DFT results

At the ωB97M-V//ωB97X-D3(BJ) level, the gas-phase dissociation iBu⁺ (rearranged) → Me2C=CH2⁺ + H (parent molecule: isobutyl radical) (remark: not checked against measurements) shows a dissociation energy at 0 K of 3.82 eV.

According to PW6B95-D3(BJ)//ωB97X-D3(BJ), the protolytic elimination of CH₃CHCH₂ from Co(CH₂CHCH₂)(CO)₃ + N₂H₄ to form Co(NH₂NH)(CO)₃ in the gas phase (remark: the same calculation in ωB97M-V missed its lab check on transition metals' reaction enthalpies) has a reaction enthalpy at 298 K of 27.6 kJ/mol.

At the transition-state theory on rev-vdW-DF2//r²SCAN+rVV10 (no better than guessing on published processes) level, the initial uptake of Mo(CO)6 after the inhibitor bis(dimethylamino)dimethylsilane (100 Pa; a layer with a one-molecule gap in each cell wherever it stays) on bare W(110) against amorphous Si₃N₄ having 4.3 NH₂ and 4.3 NH sites per nm² (precursor pressure of 10 Pa) (remark: this method missed its lab check on sticking probabilities; first steps on ideal surfaces, not a film's selectivity; one patch of a glass that a learned potential made; the slab has a lower form; this approach missed its lab check on selectivity; uptake on W(110) may be too high) shows a log10 of the uptake rate on W(110) over that on Si3N4 (150 °C) of 13.2, a log10 of the uptake rate on W(110) over that on Si3N4 (250 °C) of 11.5 and a log10 of the uptake rate on W(110) over that on Si3N4 (350 °C) of 10.3.

At the r²SCAN on r²SCAN+rVV10 geometries level, a C atom (bonded to 2 C and F) of intact adsorbed hexafluorobutadiene on monoclinic HfO₂(1̄11) hydroxylated to 2.3 bridged and 2.3 terminal OH groups/nm² (surface coverage 0.76 nm⁻²) (remark: a bond of the surface opens) shows a Bader charge of C (ground state) of 0.81 e, a Bader charge of C (with the core hole, counting its charge) of -0.51 e and an adsorbate's gain of Bader electrons with the core hole (which overstates the charge transfer) of 0.19.